Simulation summary

LAK with a full core hole on r2SCAN geometries run on amorphous InGaZnO4 (cooled at 3 K/ps), O atom (of those within 4 Å) whose 1s level changes most at an O vacancy (charge +2) (remark: such values missed their lab check; a learned potential made the glass; some sites aren't minima in HSE06; some sites include a lasting rearrangement of the glass) finished: average oxygen K-edge X-ray absorption threshold of 16 sites, taken where the cross section reaches 0.25 Mb with 1 eV broadening and calibration against the measured peak of ZnO = 531.74 eV, lowest site-resolved O K-edge NEXAFS onset (16 sites, threshold of 0.25 Mb, spectra broadened by 1 eV and calibrated to the experimental peak of ZnO) = 530.70 eV, maximum O K-edge absorption onset over 16 sites (cross-section threshold 0.25 Mb, 1 eV broadening, calibrated to the measured ZnO peak) = 532.42 eV, 1σ scatter of the O K-edge XAS onset over 16 sites = 0.57 eV, mean O K-edge centroid energy for 16 sites (528–548 eV window, 1 eV broadening, calibrated against the experimental ZnO peak) = 538.41 eV, normalized first moment of the O K-edge XAS over 528–548 eV (1 eV broadening, energy axis aligned to the experimental ZnO peak, lowest of 16 sites) = 537.76 eV
transition-state theory on HSE06-D3(BJ)//r2SCAN+rVV10 run on a-SiO2 with a surface OH coverage of 4.1 per nm², (cyclopentadienyl)tris(dimethylamido)hafnium adsorbed on a full inhibitor layer of HCOOH (bound by HCOOH + OH* → CHO2* + H2O; 4.1 per nm²), A = 1.45 nm² per cell (remark: not checked against measurements; one patch of a glass that a learned potential made; the slab has a lower form; with estimated vibrations) finished: log10(k_des/s⁻¹) for molecular desorption at 150 °C = 12.2